compound	symmetry	method	mean distance d_avg of the 6 nearest atoms from the Pt site [Å]
PtGe3SSe3	Cm	PBEsol	2.580